## Sn2GeSi5 (Pmm2)
LAK results
orientationally averaged effective hole mass (harmonic average): 0.174 m0